Calculated properties

compound, space group, system, functional, conduction band minimum below the vacuum level [eV]
HgZnSeTe(100) slab, Pmn21, 8.5 Å thick layer, DFT (LDA), 4.1
vacancy-ordered double perovskite Rb2HfCl6, Fm-3m, "(111) surface, 17.5 Å film", DFT-PBEsol, 2.8
CrGe2F6, P-1, "freestanding sheet, 1-layer", r2SCAN+rVV10, 2.4
CsLiCd3O4, Cm, "(010) surface, 5.6 Å film", DFT-PBEsol, 3.6
indium monosulfide, -, "Ga-on-In substitution (GaIn) in a sheet, 1/18 substitution", DFT-r2SCAN, 4.4
TlCdBr3, Pnma, "(001) surface, 7.6 Å film", DFT-r2SCAN, 2.9
η-uranium(VI) oxide(100) slab, -, 13.0 Å thick layer, N12, 5.2
Cs2CuBrCl6(100) slab, I4/mmm, 11.2 Å thick layer, DFT-PBEsol, 6.0
CaHSBr, P63mc, "(11-20) surface, 4.3 Å film", DFT-r2SCAN, 2.3
CdNiF4, Cmmm, "(100) surface, 10.4 Å film", DFT-HSE06, 4.8
AuTlBr4, C2/m, "freestanding sheet, 1-layer", r2SCAN+rVV10, 5.6
Cs2Ga2As2O(110) slab, C2/m, 3.8 Å thick layer, r2SCAN+D4, 1.5
Cd3S2Se(010) slab, Cc, 10.9 Å thick layer, DFT-HSE06, 4.1
CsPdCl3(110) slab, Ibam, 8.3 Å thick layer, DFT (LDA), 4.6
CuGe2P3(010) slab, Cc, 17.0 Å thick layer, DFT-HSE06, 4.7
MgHg2Se3(010) slab, Imm2, 12.9 Å thick layer, DFT (LDA), 5.1